When La substituting for Ta in a sheet of TaWS4 (1 in 6) is calculated with RPBE, the density of states within about 0.4 eV of the Fermi level is 0.359 states/eV per atom.
We ran LDA on a neutral Vac_{N} center (next to 3 Si) in ordered Ge₁.₅Si₁.₅N₄ (R3, #146) (28-atom cell, from the pure elements) (remark: doubtful: it includes the strain energy of another functional's geometry) and found that its defect formation energy is 6.09 eV.